compound	space group	method	density of states within about 0.4 eV of the Fermi level [states/eV per atom]
HfZr6N7	C2/m	r²SCAN	0.304